Crystal & Space group & Method & Formation energy per atom [eV atom⁻¹] \\
\hline
tetragonal Nb₃Ti & P4/mmm, no. 123 & GGA-PBE & 0.04 \\
monoclinic Cl₂·H₂O & P2₁, no. 4 & r²SCAN+D4 & -0.68 \\
Pu2RuPd & P4/mmm & GGA-PBE & -0.28 \\
YAgSb2 & P4/nmm & r²SCAN & -0.70 \\